Calculated properties

wurtzite AlN in P6_3mc, #186, substitutional Sc on the Al site adjacent to substitutional Ti on the Al site, charge 0, spin 1/2, about Cs symmetry, nucleus: Al with 4 N at 1.87 to 1.90 Å, 3.16 Å from the atom with the most spin, mean of 2 alike / r²SCAN on HSE06 geometries / e²qQ/h of ²⁷Al 1.72 MHz / Voronoi spin population of the atom 0.004 electrons
theta-Al2O3, substitutional Hf on the Al site adjacent to a vacancy on the Al sublattice, charge +1, spin 3/2, on the Al site with 4 O at a mean 1.77 Å and the Al site with 4 O at a mean 1.77 Å, about Cs symmetry, nucleus: Al with 4 O at 1.74 to 1.80 Å, 1.8 Å from the atom with the most spin, mean of 2 alike / HSE06 hybrid DFT (remark: the ground state is unsure) / e²qQ/h of ²⁷Al -7.02 MHz / nuclear quadrupole coupling asymmetry η 0.29 / Voronoi spin population of the atom -0.002 electrons / atomic s spin population ρs (PAW sphere) -0.003 electrons / site-projected net spin of p character (PAW sphere) -0.005 electrons / d-projected spin magnetization within the atom's PAW sphere 0.002 electrons